According to r2SCAN, YZrN2 (space group Fd-3m) has a bulk modulus of 217 GPa.